triclinic C18H16CuNa2O16 (P-1, #2) by r2SCAN+rVV10 → average volume per atom 9 Å3/atom